We ran GGA-PBEsol on Sn substituting for Al (next to 2 As and 2 P) in Al₂Ga₂PAs₃ in Amm2, No. 38 (1/8 substitution) and found that its theoretical widest band gap in the vicinity of the Fermi level is 0.918 eV and its theoretical occupied-unoccupied gap is 0.000 eV. When P substituting for S (site 3 of 4) in Zn₈S₄Se₃Te in P3m1, No. 156 (1/12 substitution) is calculated with r²SCAN50 (remark: doubtful: the run may have ended in a false, metastable or unconverged electronic or spin state), the theoretical widest band gap in the vicinity of the Fermi level is 2.594 eV, the theoretical occupied-unoccupied gap is 0.000 eV, the total spin moment ms of the cell is 0.000 μ_B and the largest atomic spin magnetic moment is 0.166 μ_B. When As2S3 (P21/c) is measured, the band gap is 2.5 eV (monoclinic). We ran PBEsol+D3(BJ)+SOC on orpiment (As₂S₃) in P2₁/c, No. 14 and found that its theoretical widest band gap in the vicinity of the Fermi level is 1.759 eV and its theoretical occupied-unoccupied gap is 1.759 eV. When Zn substituting for Al in Al₂SiS in I4̄2d, No. 122 (1/32 substitution) is calculated with optB88-vdW, the theoretical widest band gap in the vicinity of the Fermi level is 0.809 eV and the theoretical occupied-unoccupied gap is 0.087 eV. We ran r²SCAN+D3(BJ) on Sb₁₃PSe₁₄Te₇ in R3, No. 146 and found that its theoretical widest band gap in the vicinity of the Fermi level is 0.402 eV and its theoretical occupied-unoccupied gap is 0.402 eV. When Te substituting for Se in MoW₃S₆Se₂ in Imm2, No. 44 (1/4 substitution) is calculated with HSE06+D3(BJ), the theoretical widest band gap in the vicinity of the Fermi level is 1.121 eV and the theoretical occupied-unoccupied gap is 1.121 eV. We ran r²SCAN+rVV10 on S substituting for O in RuLaBa₂O₆ in R3̄, No. 148 (1/18 substitution) (remark: not the ground state) and found that its theoretical widest band gap in the vicinity of the Fermi level is 0.850 eV and its theoretical occupied-unoccupied gap is 0.850 eV. We ran GGA-PBEsol on Co substituting for Zn in gahnite (Al₂ZnO₄) (1/4 substitution) and found that its theoretical widest band gap in the vicinity of the Fermi level is 1.043 eV and its theoretical occupied-unoccupied gap is 1.043 eV. When Li substituting for Pb (site 2 of 4) in Pb₈Se₅Te₃ in R3̄m, No. 166 (Li doping level: 12.5%) is calculated with BEEF-vdW, the theoretical widest band gap in the vicinity of the Fermi level is 0.637 eV and the theoretical occupied-unoccupied gap is 0.000 eV. We ran GGA-PBEsol on AgS₂ in Cc, No. 9 and found that its theoretical widest band gap in the vicinity of the Fermi level is 1.347 eV and its theoretical occupied-unoccupied gap is 1.347 eV. When SnZnSc₂N₄ in Pm, No. 6 is calculated with HSE06, the theoretical widest band gap in the vicinity of the Fermi level is 2.013 eV and the theoretical occupied-unoccupied gap is 2.013 eV. Measurements on Cu3YSe3 (trigonal, P-3) find a band gap of 0.88 eV (thermal gap from conductivity). When Cu₃YSe₃ in R3̄, No. 148 is calculated with rVV10, the theoretical widest band gap in the vicinity of the Fermi level is 0.814 eV and the theoretical occupied-unoccupied gap is 0.814 eV.